compound  symmetry  system  functional  remark  result
diamond cubic Si  Fd-3m, no. 227  Cu_i, charge 0, spin 1/2, about Td symmetry, nucleus: Si with 4 Si at 2.36 to 2.39 Å and 1 Cu at 2.42 Å, 2.42 Å from the atom with the most spin, mean of 4 alike  DFT-HSE06  probably depends on the cell's size; the isotropic part lacks core polarization  ²⁹Si A-tensor principal component of least magnitude -27.1 MHz; middle principal silicon-29 HFC value by magnitude -28.2 MHz; largest-magnitude principal value of the ²⁹Si hyperfine tensor -28.2 MHz
clean Rh(111) single-crystal surface  -  ordered monolayer of the phosphonic acid C12H11O3P (R-PO(OH)2 → RPO3H* + ½ H2, R = biphenyl-4-yl), coverage 4.6 molecules nm⁻², 2 per surface cell  rev-vdW-DF2  this kind of calculation missed its lab check; such tilts were far too large  average tail tilt angle from the surface normal 19.5 °
amorphous indium gallium zinc oxide with an atomic ratio of In:Ga:Zn = 2:1:3  -  O atom (bonded to 1 In and 3 Zn; to 1 In and 2 Zn without the defect; 3.05 Å from the defect) at interstitial H (charge -1; as H on metal; nearest metals Zn at 1.5 Å, Zn at 1.8 Å, Zn at 1.9 Å, Zn at 2.9 Å and Zn at 3.4 Å)  DFT-r2SCAN  such values missed their lab check; a learned potential made the glass; usually not the lowest form at this charge; includes a lasting rearrangement of the glass  ¹⁷O quadrupole coupling C_Q (eQV_zz/h) 3.21 MHz; EFG tensor asymmetry 0.66
4H-CSi  P6_3mc, no. 186  Mg_Si–B_C center, 4H polytype, charge 0, spin 1/2, on the hexagonal site of Si and the quasi-cubic site of C, about C1 symmetry, nucleus: Si with 4 C at 1.86 to 1.89 Å, 1.86 Å from the atom with the most spin, the lower in isotropic coupling's size of 2 such  DD-PBE0 on HSE06 geometries  this charge is never the stable one; the isotropic part lacks core polarization  A_iso(²⁹Si) 21.7 MHz; ²⁹Si anisotropic hyperfine parameter b (with A∥ = a + 2b) 0.38 MHz
hydroxylated wz-ZnO(0001) (5.6 μ-OH nm⁻²)  -  surface O atom (bonded to 2 H and Zn; donating 2 H bonds to O; 0.6 Å above the adsorbate-free surface's top heavy atom) beside reacted Si2Cl6 (split into Cl5Si2 (on O) and Cl (on Zn)), adsorption density 0.92 nm⁻²  r2SCAN ΔSCF on r2SCAN+rVV10 geometries  its lab check passed, but had no case like this; the slab has an unscreened polarization field; the slab's own field lowers the top's lines by roughly 0.2 eV against the substrate's; other products may be lower  O 1s binding energy (referenced to the vacuum level of the adsorbate-free surface, calibrated to one measured line) 535.98 eV; O 1s core-level shift with respect to the substrate line 2.71 eV; O 1s CLS in the initial-state approximation, relative to the substrate peak 0.95 eV
α-Al2O3  R-3c  Hf on Al's site next to a vacancy of Al, charge +1, spin 3/2, about C1 symmetry, nucleus: O with 3 Al at 1.87 to 1.95 Å, with the most spin  DFT-HSE06  the ground state is unsure  principal component of A(¹⁷O) with the smallest absolute value 23.9 MHz; principal component of A(¹⁷O) with the second-largest magnitude 24.9 MHz; ¹⁷O A-tensor eigenvalue of largest magnitude -99.1 MHz; core-polarisation term of the isotropic ¹⁷O HFCC 34.8 MHz
amorphous indium gallium zinc oxide with an atomic ratio of In:Ga:Zn = 2:1:2  -  O atom (bonded to 1 In and 3 Zn; 3.29 Å from the defect) at an O vacancy holding one H (charge +1; as H on metal; the missing O was bonded to 1 In, 1 Ga and 1 Zn; nearest metals Ga at 1.9 Å, Zn at 2.2 Å, Zn at 2.7 Å, In at 3.0 Å and Ga at 3.7 Å)  DFT-r2SCAN  not checked against measurements; a learned potential made the glass; without the cell's charged background, about 0.2 eV higher per unit of positive charge; with the core hole its sign may differ  initial-state oxygen 1s core-electron binding energy minus its mean value in the film without defects 0.32 eV; initial-state contribution to the O 1s binding energy shift, referenced to the same atom with no defect present 0.13 eV
gaseous Ga(CH2SiMe3)Cl2  -  name: dichloro(trimethylsilylmethyl)gallium  binary-encounter-Bethe (BEB) theory on G0W0 levels//ωB97X-D3(BJ)  not checked against measurements  energy of the electron-impact ionisation cross-section maximum 70 eV